Simulation summary

formula & space group & system & method & remark & result \\
\hline
D019 Ir$_{3}$W(0001) surface & - & 6.6 Å thick & r2SCAN & - & workfunction 5.45 eV \\
BiO$_{3}$Ru & No. 161 & - & revTPSS & doubtful & density of states within about 0.4 eV of the Fermi energy 0.612 states/eV per atom \\
K5Ca2Bi3 & I4/mmm & (100) surface, 5.7 Å film & PBE & - & computed bandgap 0.34 eV \\
STaTe & No. 160 & atomically thin sheet, 3-layer & LDA (VWN) & - & density of states within about 0.2 eV of the Fermi energy 0.997 states/eV per atom \\